DFT results

compound & case & method & remark & result \\
\hline
amorphous oxide of In and Zn in the atomic ratio 1:5 & O atom (neighbours Zn at 1.88 Å (which has 4 O), Zn at 1.94 Å (5 O), Zn at 1.98 Å (4 O), Zn at 2.01 Å (4 O)), defect-free quenched configuration #4, spectral broadening 1 eV, measured ZnO peak used as the energy calibration standard & LAK with a full core hole on r2SCAN geometries & not checked against measurements; a learned potential made the glass & O K-edge absorption cross section at the 1st of 4 peaks 0.79 Mb; σ$_{abs}$ at O K-edge peak 2 of 4 0.92 Mb; O K-edge XANES peak cross-section (peak 3 of 4) 0.76 Mb; O K-edge absorption cross section at the 4th of 4 peaks 0.38 Mb \\
amorphous 1:1:2 indium-gallium-zinc oxide & O atom (of a hydroxyl; neighbours In at 2.18 Å (which has 6 O), In at 2.19 Å (6 O); H at 0.970 Å; 0.97 Å from the defect) at interstitial H (charge +1; as a hydroxyl; nearest metals In at 2.7 Å, In at 2.8 Å, Zn at 2.9 Å, Zn at 2.9 Å and Ga at 3.1 Å), broadened by 1 eV, energy scale aligned to the experimental peak of ZnO & r2SCAN with a full core hole & not checked against measurements; a learned potential made the glass & O K-edge absorption cross section at the 1st of 3 peaks 1.21 Mb; σ$_{abs}$ at O K-edge peak 2 of 3 0.97 Mb; O K-edge XANES peak cross-section (peak 3 of 3) 0.49 Mb \\
amorphous Ga-Zn oxide (Ga:Zn = 5:1) & O atom (neighbours Ga at 1.84 Å (which has 4 O), Ga at 1.91 Å (5 O), Ga at 2.03 Å (5 O)), defect-free, quenched sample 4, 1 eV broadening, energy scale calibrated to ZnO's measured peak & r2SCAN with half a core hole & not checked against measurements; a learned potential made the glass & O K-edge absorption cross section at the 1st of 2 peaks 1.56 Mb; σ$_{abs}$ at O K-edge peak 2 of 2 0.74 Mb \\
amorphous In-Ga-Zn oxide (In:Ga:Zn = 2:3:1) & O atom (neighbours Ga at 1.90 Å (which has 4 O), Zn at 2.03 Å (4 O), In at 2.08 Å (4 O), In at 2.41 Å (5 O); 2.58 Å from the defect) at an O vacancy (charge +2; the missing O was bonded to 4 In; nearest metals In at 2.0 Å, In at 2.3 Å, In at 2.3 Å, In at 2.4 Å and Ga at 3.8 Å), 1 eV broadening, energy scale calibrated to ZnO's measured peak & r2SCAN with a full core hole & not checked against measurements; a learned potential made the glass; includes a lasting rearrangement of the glass & O K-edge absorption cross section at the 1st of 2 peaks 1.03 Mb; σ$_{abs}$ at O K-edge peak 2 of 2 1.05 Mb \\
amorphous Ga2O3 & O atom (of a hydroxyl; neighbours Ga at 1.87 Å (which has 4 O), Ga at 2.22 Å (5 O); H at 0.969 Å; 0.97 Å from the defect) at interstitial H (charge +1; as a hydroxyl; nearest metals Ga at 2.4 Å, Ga at 2.7 Å, Ga at 3.1 Å, Ga at 3.3 Å and Ga at 3.3 Å), 1 eV broadening, energy scale calibrated to ZnO's measured peak & LAK with a full core hole on r2SCAN geometries & not checked against measurements; a learned potential made the glass & O K-edge absorption cross section at the 1st of 4 peaks 1.55 Mb; σ$_{abs}$ at O K-edge peak 2 of 4 0.73 Mb; O K-edge XANES peak cross-section (peak 3 of 4) 0.92 Mb; O K-edge absorption cross section at the 4th of 4 peaks 0.40 Mb \\
amorphous 3:2:1 indium-gallium-zinc oxide & O atom (neighbours In at 2.06 Å (which has 5 O), In at 2.07 Å (5 O), In at 2.08 Å (6 O); 2.41 Å from the defect) at an O vacancy (charge +2; the missing O was bonded to 4 In; nearest metals In at 2.4 Å, In at 2.4 Å, In at 2.6 Å, In at 2.7 Å and Ga at 3.3 Å), broadened by 1 eV, energy scale aligned to the experimental peak of ZnO & r2SCAN with a full core hole & not checked against measurements; a learned potential made the glass; includes a lasting rearrangement of the glass & O K-edge absorption cross section at the 1st of 3 peaks 1.04 Mb; σ$_{abs}$ at O K-edge peak 2 of 3 0.82 Mb; O K-edge XANES peak cross-section (peak 3 of 3) 0.35 Mb \\
amorphous oxide of Ga and Zn in the atomic ratio 2:1 & O atom (neighbours Ga at 1.84 Å (which has 4 O), Ga at 1.87 Å (4 O), Ga at 2.05 Å (5 O), Zn at 2.37 Å (6 O)), defect-free quenched configuration #3, spectral broadening 1 eV, measured ZnO peak used as the energy calibration standard & r2SCAN with a full core hole & not checked against measurements; a learned potential made the glass & O K-edge absorption cross section at the 1st of 2 peaks 1.17 Mb; σ$_{abs}$ at O K-edge peak 2 of 2 0.94 Mb \\
amorphous oxide of In and Zn in the atomic ratio 1:2 & O atom (neighbours Zn at 2.03 Å (which has 5 O), In at 2.14 Å (6 O), Zn at 2.15 Å (4 O), In at 2.19 Å (5 O)), defect-free quenched configuration #4, spectral broadening 1 eV, measured ZnO peak used as the energy calibration standard & r2SCAN with a full core hole & not checked against measurements; a learned potential made the glass & O K-edge absorption cross section at the 1st of 2 peaks 1.01 Mb; σ$_{abs}$ at O K-edge peak 2 of 2 0.81 Mb \\
amorphous In-Ga oxide (In:Ga = 1:2) & O atom (neighbours Ga at 1.80 Å (which has 4 O), Ga at 1.87 Å (5 O), In at 2.19 Å (6 O); 2.49 Å from the defect) at an O vacancy (charge +2; the missing O was bonded to 2 In and 2 Ga; nearest metals In at 2.1 Å, Ga at 2.4 Å, Ga at 2.5 Å, In at 2.5 Å and Ga at 3.6 Å), 1 eV broadening, energy scale calibrated to ZnO's measured peak & LAK with a full core hole on r2SCAN geometries & not checked against measurements; a learned potential made the glass & O K-edge absorption cross section at the 1st of 3 peaks 0.98 Mb; σ$_{abs}$ at O K-edge peak 2 of 3 0.99 Mb; O K-edge XANES peak cross-section (peak 3 of 3) 0.51 Mb \\
amorphous In-Ga-Zn oxide (In:Ga:Zn = 4:2:3) & O atom (neighbours Zn at 1.92 Å (which has 3 O), Ga at 2.10 Å (5 O), In at 2.10 Å (5 O), In at 2.58 Å (6 O); 3.3 Å from the defect) at an O vacancy (charge 0; the missing O was bonded to 1 In, 1 Ga and 1 Zn; nearest metals Ga at 1.5 Å, In at 1.7 Å, Zn at 2.3 Å, In at 3.2 Å and Zn at 3.4 Å), 1 eV broadening, energy scale calibrated to ZnO's measured peak & LAK with a full core hole on r2SCAN geometries & not checked against measurements; a learned potential made the glass & O K-edge absorption cross section at the 1st of 3 peaks 1.01 Mb; σ$_{abs}$ at O K-edge peak 2 of 3 0.72 Mb; O K-edge XANES peak cross-section (peak 3 of 3) 0.74 Mb \\
amorphous In-Zn oxide (In:Zn = 5:1) & O atom (neighbours In at 2.15 Å (which has 5 O), In at 2.19 Å (5 O), In at 2.23 Å (5 O), In at 2.62 Å (5 O); 1.94 Å from the defect) at an O vacancy (charge 0; the missing O was bonded to 4 In; nearest metals In at 2.0 Å, In at 2.1 Å, In at 2.3 Å, In at 2.4 Å and In at 3.5 Å), 1 eV broadening, energy scale calibrated to ZnO's measured peak & LAK with a full core hole on r2SCAN geometries & not checked against measurements; a learned potential made the glass; it may ionize in a larger cell & O K-edge absorption cross section at the 1st of 2 peaks 1.14 Mb; σ$_{abs}$ at O K-edge peak 2 of 2 0.53 Mb \\
amorphous 2:2:1 indium-gallium-zinc oxide & mean spectrum of 64 random O atoms, 1 eV-broadened spectrum of the pristine material, energy-calibrated to the exp. ZnO peak & LAK with a full core hole on r2SCAN geometries & not checked against measurements; a learned potential made the glass & cross-section at the top of the only O K-edge NEXAFS peak 0.92 Mb \\
amorphous oxide of In and Ga in the atomic ratio 2:1 & O atom (neighbours Ga at 1.84 Å (which has 5 O), In at 2.10 Å (5 O), In at 2.52 Å (7 O), In at 2.57 Å (6 O)), defect-free quenched configuration #4, spectral broadening 1 eV, measured ZnO peak used as the energy calibration standard & r2SCAN with half a core hole & not checked against measurements; a learned potential made the glass & O K-edge absorption cross section at the 1st of 3 peaks 1.14 Mb; σ$_{abs}$ at O K-edge peak 2 of 3 1.01 Mb; O K-edge XANES peak cross-section (peak 3 of 3) 0.68 Mb \\
amorphous In-Ga-Zn oxide (In:Ga:Zn = 4:1:1) & O atom (of a hydroxyl; neighbours In at 2.20 Å (which has 6 O), In at 2.21 Å (6 O), In at 2.38 Å (5 O); H at 0.967 Å; 0.97 Å from the defect) at interstitial H (charge +1; as a hydroxyl; nearest metals In at 2.6 Å, In at 2.7 Å, In at 2.7 Å, In at 3.0 Å and In at 3.1 Å), 1 eV broadening, energy scale calibrated to ZnO's measured peak & LAK with a full core hole on r2SCAN geometries & not checked against measurements; a learned potential made the glass & O K-edge absorption cross section at the 1st of 3 peaks 1.21 Mb; σ$_{abs}$ at O K-edge peak 2 of 3 0.86 Mb; O K-edge XANES peak cross-section (peak 3 of 3) 0.72 Mb \\
amorphous 1:4:1 indium-gallium-zinc oxide & O atom (neighbours Ga at 1.80 Å (which has 4 O), Ga at 1.81 Å (4 O), Ga at 2.03 Å (6 O)), defect-free quenched configuration #6, spectral broadening 1 eV, measured ZnO peak used as the energy calibration standard & r2SCAN with half a core hole & not checked against measurements; a learned potential made the glass & O K-edge absorption cross section at the 1st of 3 peaks 1.20 Mb; σ$_{abs}$ at O K-edge peak 2 of 3 1.00 Mb; O K-edge XANES peak cross-section (peak 3 of 3) 0.44 Mb \\
amorphous 1:3:6 indium-gallium-zinc oxide & O atom (neighbours Ga at 1.82 Å (which has 4 O), Ga at 1.95 Å (5 O), In at 2.12 Å (6 O)), defect-free quenched configuration #6, spectral broadening 1 eV, measured ZnO peak used as the energy calibration standard & r2SCAN with a full core hole & not checked against measurements; a learned potential made the glass & O K-edge absorption cross section at the 1st of 3 peaks 1.03 Mb; σ$_{abs}$ at O K-edge peak 2 of 3 0.87 Mb; O K-edge XANES peak cross-section (peak 3 of 3) 0.43 Mb \\
amorphous In-Ga oxide (In:Ga = 1:5) & O atom (neighbours Ga at 1.88 Å (which has 4 O), Ga at 1.98 Å (5 O), Ga at 2.18 Å (5 O)), defect-free, quenched sample 4, 1 eV broadening, energy scale calibrated to ZnO's measured peak & r2SCAN with a full core hole & not checked against measurements; a learned potential made the glass & O K-edge absorption cross section at the 1st of 2 peaks 1.22 Mb; σ$_{abs}$ at O K-edge peak 2 of 2 0.83 Mb \\
amorphous oxide of In and Zn in the atomic ratio 1:3 & O atom (neighbours Zn at 1.94 Å (which has 4 O), Zn at 1.95 Å (5 O), Zn at 1.96 Å (4 O), Zn at 2.04 Å (4 O)), defect-free quenched configuration #7, spectral broadening 1 eV, measured ZnO peak used as the energy calibration standard & LAK with a full core hole on r2SCAN geometries & not checked against measurements; a learned potential made the glass & O K-edge absorption cross section at the 1st of 4 peaks 0.89 Mb; σ$_{abs}$ at O K-edge peak 2 of 4 0.89 Mb; O K-edge XANES peak cross-section (peak 3 of 4) 0.58 Mb; O K-edge absorption cross section at the 4th of 4 peaks 0.40 Mb \\
amorphous 1:1:4 indium-gallium-zinc oxide & O atom (neighbours Ga at 1.88 Å (which has 4 O), Zn at 1.95 Å (4 O), In at 2.16 Å (6 O)), defect-free quenched configuration #6, spectral broadening 1 eV, measured ZnO peak used as the energy calibration standard & r2SCAN with half a core hole & not checked against measurements; a learned potential made the glass & O K-edge absorption cross section at the 1st of 3 peaks 1.00 Mb; σ$_{abs}$ at O K-edge peak 2 of 3 1.02 Mb; O K-edge XANES peak cross-section (peak 3 of 3) 0.88 Mb \\
amorphous oxide of Ga and Zn in the atomic ratio 1:1 & O atom (neighbours Ga at 1.83 Å (which has 4 O), Ga at 1.93 Å (4 O), Ga at 1.97 Å (4 O); 2.11 Å from the defect) at an O vacancy (charge +2; the missing O was bonded to 2 Ga and 1 Zn; nearest metals Ga at 1.8 Å, Zn at 2.5 Å, Ga at 2.6 Å, Ga at 2.7 Å and Ga at 3.4 Å), broadened by 1 eV, energy scale aligned to the experimental peak of ZnO & r2SCAN with a full core hole & not checked against measurements; a learned potential made the glass; includes a lasting rearrangement of the glass & O K-edge absorption cross section at the 1st of 3 peaks 1.23 Mb; σ$_{abs}$ at O K-edge peak 2 of 3 1.01 Mb; O K-edge XANES peak cross-section (peak 3 of 3) 0.39 Mb \\
amorphous In-Zn oxide (In:Zn = 2:1) & O atom (neighbours Zn at 1.98 Å (which has 4 O), In at 2.16 Å (6 O), In at 2.19 Å (6 O), In at 2.30 Å (6 O)), defect-free, quenched sample 6, 1 eV broadening, energy scale calibrated to ZnO's measured peak & r2SCAN with a full core hole & not checked against measurements; a learned potential made the glass & O K-edge absorption cross section at the 1st of 4 peaks 1.15 Mb; σ$_{abs}$ at O K-edge peak 2 of 4 0.71 Mb; O K-edge XANES peak cross-section (peak 3 of 4) 0.72 Mb; O K-edge absorption cross section at the 4th of 4 peaks 0.35 Mb \\
amorphous 1:3:2 indium-gallium-zinc oxide & O atom (neighbours Ga at 1.87 Å (which has 4 O), Zn at 1.88 Å (3 O), In at 2.07 Å (5 O); 3.83 Å from the defect) at an O vacancy (charge 0; the missing O was bonded to 2 In, 1 Ga and 1 Zn; nearest metals In at 1.8 Å, Zn at 1.9 Å, In at 2.3 Å, Zn at 3.2 Å and Ga at 3.2 Å), broadened by 1 eV, energy scale aligned to the experimental peak of ZnO & r2SCAN with a full core hole & not checked against measurements; a learned potential made the glass; includes a lasting rearrangement of the glass & O K-edge absorption cross section at the 1st of 2 peaks 1.04 Mb; σ$_{abs}$ at O K-edge peak 2 of 2 0.74 Mb \\
amorphous 3:1:2 indium-gallium-zinc oxide & O atom (neighbours Zn at 1.95 Å (which has 4 O), In at 2.06 Å (6 O), In at 2.08 Å (5 O)), defect-free quenched configuration #7, spectral broadening 1 eV, measured ZnO peak used as the energy calibration standard & r2SCAN with a full core hole & not checked against measurements; a learned potential made the glass & O K-edge absorption cross section at the 1st of 5 peaks 0.83 Mb; σ$_{abs}$ at O K-edge peak 2 of 5 0.78 Mb; O K-edge XANES peak cross-section (peak 3 of 5) 0.71 Mb; O K-edge absorption cross section at the 4th of 5 peaks 0.61 Mb; O K-edge absorption cross section at the 5th of 5 peaks 0.42 Mb \\
amorphous 1:2:1 indium-gallium-zinc oxide & O atom (neighbours Ga at 1.89 Å (which has 4 O), Ga at 1.94 Å (5 O), Ga at 1.95 Å (4 O); 3.29 Å from the defect) at an O vacancy (charge +2; the missing O was bonded to 1 In and 2 Ga; nearest metals Ga at 2.1 Å, Ga at 2.3 Å, In at 3.2 Å, In at 3.4 Å and Ga at 3.5 Å), broadened by 1 eV, energy scale aligned to the experimental peak of ZnO & r2SCAN with half a core hole & not checked against measurements; a learned potential made the glass; the structure isn't a minimum in HSE06; includes a lasting rearrangement of the glass & O K-edge absorption cross section at the 1st of 2 peaks 1.29 Mb; σ$_{abs}$ at O K-edge peak 2 of 2 0.54 Mb \\